| formula | case | method | remark | result |
|---|---|---|---|---|
| diamond (carbon) | substitutional chlorine impurity (ClC), charge 0, spin 3/2, about C2v symmetry, nucleus: C with 4 C at 1.52 to 1.55 Å, 2.29 Å from the atom with the most spin, mean of 4 alike | PBEsol on HSE06 geometries | the ground state is unsure | isotropic ¹³C hyperfine coupling constant 11.2 MHz; dipolar part of the ¹³C hyperfine interaction, (A∥ − A_iso)/2 0.93 MHz; spin density integrated over the atom's Voronoi cell 0.028 electrons |
| a free-standing (011) film of 12 cation layers cut from antipolar orthorhombic (Pbca) HfO2 | indexed on a 10.0 × 5.2 × 5.0 Å cell, bare | r²SCAN+rVV10 | the same calculation in HSE06 missed its lab check; the k-mesh can miss a band edge | ionisation energy from the bulk band edge (mean of both faces) 6.96 eV |
| amorphous SiO2 film surface with an areal OH density of 4.1/nm² | reaction [C7H17NO2Si]H* + Ru(EtCp)2 → [C7H17NO2Si]Ru(EtCp)* + EtCpH (Ru(EtCp)2 = bis(ethylcyclopentadienyl)ruthenium) at a full inhibitor layer of (3-aminopropyl)triethoxysilane (bound by APTES + H* → SiC7H18NO2* + C2H6O; 1.4 per nm²), supercell area of 1.45 nm² | rev-vdW-DF2//r²SCAN+rVV10 | not checked against measurements; an unconfirmed saddle; one patch of a glass that a learned potential made; the slab has a lower form | transition-state energy relative to the separated reactants 1.63 eV; ΔE‡ (from the adsorbed state) 2.41 eV |
| Si3Ge (P-4m2) with In on 12.5% of the Ge sites (1.5×10²¹ cm⁻³) | ordered alloy, periodic array of neutral dopants, at the undoped r2SCAN lattice | r2SCAN meta-GGA | not checked against measurements | Δ(E_VBM − E_F) on switching on spin-orbit coupling for the pristine host in the rigid-band approximation (RBA) at the same p-type carrier density 0.037 eV |
| bare anatase TiO2(101) | ordered monolayer of the thiol C6H6S (R-SH → RS* + H*, R = phenyl, H* on a surface anion), 5.17 molecules per nm², 2 per cell | rev-vdW-DF2 | this kind of calculation missed its lab check; such tilts were far too large | average tail tilt angle from the surface normal 17 deg |
| bare TiN(100) | O atom (bonded to N, and to Ti of the surface) of intact adsorbed NO, coverage 0.86 per nm² | RPBE ΔSCF on r²SCAN+rVV10 geometries | not checked against measurements | XPS chemical shift of O 1s vs. O bonded to 2 H in H2O(g) (adsorbate-free surface work function added) -5.98 eV |
| free-standing (100) nanosheet of β-Ga2O3 (C2/m) containing 6 layers of cations | Miller indices referred to a 12.2 × 3.0 × 5.8 Å cell, 2×1 surface cell, 2 NH3 adsorbed per 35 Å² cell on each surface | r²SCAN+rVV10 | not checked against measurements | effective coordination number (ECoN) of cation layer 1, counted from the surface (average of the two surfaces) 4.7; effective coordination number (ECoN) of cation layer 2, counted from the surface (average of the two surfaces) 4.9; effective coordination number (ECoN) of cation layer 3, counted from the surface (average of the two surfaces) 4.9 |
| H at an interstitial site in amorphous In-Ga oxide (In:Ga = 1:5 at. ratio) | H bound to Ga/In at 1.66/2.29 Å, q = -1, no O closer to H than the one at 2.43 Å | r2SCAN meta-GGA | a learned potential made the glass; this method's wavenumbers just missed their lab check | maximum harmonic vibrational wavenumber of H 1538 cm-1; net atomic charge of H from Bader analysis -0.49 e |
| amorphous Al2O3 with 7.2 OH per nm², carrying the product of MoF6 → MoF5* + F* (with one of the surface's O pulled off it and onto the Mo in the product's settled form, so that the unit has no bond to the surface) | reaction MoOF5* + H2 → MoHOF4* + HF, supercell area of 1.11 nm² | r²SCAN+rVV10 | one patch of a glass that a learned potential made; the precursor's own reaction is doubtful; the slab has a lower form | d_TS(H–F) of the bond formed in the reaction 1.15 Å; d_TS(Mo–H) of the bond formed in the reaction 1.85 Å; H-H distance at the transition state, for a bond that the reaction breaks 0.99 Å; d_TS(Mo–F) of the bond cleaved in the reaction 2.27 Å; lower limit on the imaginary-mode wavenumber at the TS 515 cm-1; ZPE correction to E_TS (reference: separated reactants) 0.12 eV |
| P substituting for Al at the Σ5 (310)[001] symmetric tilt grain boundary in RuAl with the CsCl structure | on the Al site under the strongest compression, 1 solute/0.84 nm² | r2SCAN meta-GGA | not checked against measurements | segregation energy relative to a substitutional site in bulk RuAl (negative = favorable segregation) -0.49 eV |
| the reaction CCHCHC* → CHCHC* + C* on Si-terminated C54-TiSi2(111) | - | rev-vdW-DF2 | not checked against measurements; the surface itself rearranges | reaction energy E_rxn, non-interacting separate adsorbates -0.07 eV |
| bare Rh(111) | C atom (in C6H14NSi; bonded to H, N and 2 C; one of 2 alike) of reacted SiH3(NiPr2) (split into C6H14NSi (on Rh) and 3 × H (on Rh)), coverage 1.01 per nm² | PBEsol ΔSCF on r²SCAN+rVV10 geometries | not checked against measurements; other products may be lower; the hole is probably overscreened in this small cell; a charge-transfer final state, so the main line may lie higher | core-level C 1s binding-energy shift (relative to C bonded to H, N and 2 C in gaseous SiH3(NiPr2), after adding the adsorbate-free surface's work function) -0.27 eV |